Simulation summary

RbSnIO₆ (P6₃22, No. 182) by r²SCAN => highest thickness-shear piezoelectric coupling K² 0.0 %, largest effective e31 of a substrate-clamped film 0.01 C/m², maximum piezoelectric energy-harvesting figure of merit (FOM) 0 GPa
AgZnInTe₃ (Cm, No. 8) by r²SCAN+rVV10 and r²SCAN => highest thickness-shear piezoelectric coupling K² 0.2 %, largest effective e31 of a substrate-clamped film 0.07 C/m², maximum piezoelectric energy-harvesting figure of merit (FOM) 0 GPa
Sr₂BiInS₅ (Cmc2₁, No. 36) by r²SCAN+rVV10 and r²SCAN => highest thickness-shear piezoelectric coupling K² 2.7 %, largest effective e31 of a substrate-clamped film 0.49 C/m², maximum piezoelectric energy-harvesting figure of merit (FOM) 0.93 GPa
Ta₂RuPtSn₂ (I-42d, No. 122) by r²SCAN => highest thickness-shear piezoelectric coupling K² 3.5 %, largest effective e31 of a substrate-clamped film 0.99 C/m², maximum piezoelectric energy-harvesting figure of merit (FOM) 3.9 GPa
ordered Sr₀.₅Ca₀.₅TiO₃ (Pmc2₁, No. 26) by r²SCAN => highest thickness-shear piezoelectric coupling K² 36.4 %, largest effective e31 of a substrate-clamped film 5.42 C/m², maximum piezoelectric energy-harvesting figure of merit (FOM) 22.6 GPa
Ba3Fe2TeO9 (P63mc) by r²SCAN+U and HSE06 => highest thickness-shear piezoelectric coupling K² 2.3 %, largest effective e31 of a substrate-clamped film 0.49 C/m², maximum piezoelectric energy-harvesting figure of merit (FOM) 1.2 GPa
YAs3O9 (Cc) by r²SCAN => highest thickness-shear piezoelectric coupling K² 3.2 %, largest effective e31 of a substrate-clamped film 0.28 C/m², maximum piezoelectric energy-harvesting figure of merit (FOM) 1.3 GPa
Co3Sb4O6F6 (R3) by r²SCAN+U and HSE06 => highest thickness-shear piezoelectric coupling K² 7.8 %, largest effective e31 of a substrate-clamped film 0.75 C/m², maximum piezoelectric energy-harvesting figure of merit (FOM) 5.2 GPa
BiInSe₃ (R3m, No. 160) by r²SCAN+rVV10 and r²SCAN => highest thickness-shear piezoelectric coupling K² 33.3 %, largest effective e31 of a substrate-clamped film 3.09 C/m², maximum piezoelectric energy-harvesting figure of merit (FOM) 17.3 GPa
TbCrO₄ (I4₁22, No. 98) by r²SCAN+U and HSE06 => highest thickness-shear piezoelectric coupling K² 0.1 %, largest effective e31 of a substrate-clamped film 0.16 C/m², maximum piezoelectric energy-harvesting figure of merit (FOM) 0.27 GPa
Ca2BiVO6 (Cmc21) by r²SCAN => highest thickness-shear piezoelectric coupling K² 0.9 %, largest effective e31 of a substrate-clamped film 0.49 C/m², maximum piezoelectric energy-harvesting figure of merit (FOM) 1.8 GPa
CuAlSeS (I2₁2₁2₁, No. 24) by r²SCAN => highest thickness-shear piezoelectric coupling K² 0.2 %, largest effective e31 of a substrate-clamped film 0.09 C/m², maximum piezoelectric energy-harvesting figure of merit (FOM) 0.1 GPa
BaCoO₂ (P3₁21, No. 152) by r²SCAN+U and HSE06 => highest thickness-shear piezoelectric coupling K² 9.2 %, largest effective e31 of a substrate-clamped film 0.89 C/m², maximum piezoelectric energy-harvesting figure of merit (FOM) 7.1 GPa
ordered Sn₀.₁₂₅Ge₀.₈₇₅Te (R3m, No. 160) by r²SCAN+rVV10 and r²SCAN => highest thickness-shear piezoelectric coupling K² 25.6 %, largest effective e31 of a substrate-clamped film 3.07 C/m², maximum piezoelectric energy-harvesting figure of merit (FOM) 8.5 GPa
Ca₄Al₃CrSiBO₁₄ (P1, No. 1) by r²SCAN+U and HSE06 => highest thickness-shear piezoelectric coupling K² 8.0 %, largest effective e31 of a substrate-clamped film 0.70 C/m², maximum piezoelectric energy-harvesting figure of merit (FOM) 5.3 GPa
ordered W₀.₇₅Mo₀.₂₅Te₀.₅Se₁.₅ (P-6m2, No. 187) by r²SCAN+rVV10 and r²SCAN => highest thickness-shear piezoelectric coupling K² 0.1 %, largest effective e31 of a substrate-clamped film 0.11 C/m², maximum piezoelectric energy-harvesting figure of merit (FOM) 0.08 GPa